Calculated properties

- reaction Ir(acac)3(g) + 11/6 (CH3)3CNH2(g) → Ir(s) + 6 CH3C(CH2)OH(g) + 5/6 CH3CCH(g) + 11/6 HCN(g), acac: acetylacetonate: r2SCAN+rVV10//rev-vdW-DF2 (remark: this method missed its lab check, putting depositions too far uphill) reaction energy (electronic) 8.66 eV, free energy change of the reaction at 200 °C, 1 bar of each gas 3.14 eV, free energy change of the reaction at 300 °C, 1 bar of each gas 2.10 eV, free energy change of the reaction at 400 °C, 1 bar of each gas 1.07 eV
- reaction Ru(CH2CHCHCH2)(PhEt)(g) + 32 O3(g) → Ru(s) + 12 CO2(g) + 32 O2(g) + 8 H2O(g), PhEt: ethylbenzene: r2SCAN+rVV10//rev-vdW-DF2 (remark: this method missed its lab check, putting depositions too far uphill) reaction energy (electronic) -123.96 eV, free energy change of the reaction at 200 °C, 1 bar of each gas -136.56 eV, free energy change of the reaction at 300 °C, 1 bar of each gas -139.31 eV, free energy change of the reaction at 400 °C, 1 bar of each gas -141.98 eV
- reaction Mo((CH3)3CN)2Cl2(g) + chd(g) → Mo(s) + C6H6(g) + 2 CH3C(CH3)NH(g) + C2H4(g) + 2 HCl(g), chd: 1,3-cyclohexadiene: RPBE//rev-vdW-DF2 (remark: this method missed its lab check, putting depositions too far uphill) reaction energy (electronic) 2.29 eV, free energy change of the reaction at 200 °C, 1 bar of each gas -1.01 eV, free energy change of the reaction at 300 °C, 1 bar of each gas -1.61 eV, free energy change of the reaction at 400 °C, 1 bar of each gas -2.21 eV
- reaction Rh(hfac)(CO)2(g) + CH3CH(CH3)OH(g) → Rh(s) + 1/2 Hhfac(g) + CH3C(CH3)O(g) + CHF3(g) + 1/4 C2H4(g) + 3 CO(g), Hhfac: hexafluoroacetylacetone (enol), hfac: hexafluoroacetylacetonate: r2SCAN+rVV10//rev-vdW-DF2 (remark: this method missed its lab check, putting depositions too far uphill) reaction energy (electronic) 2.71 eV, free energy change of the reaction at 200 °C, 1 bar of each gas -0.46 eV, free energy change of the reaction at 300 °C, 1 bar of each gas -1.06 eV, free energy change of the reaction at 400 °C, 1 bar of each gas -1.65 eV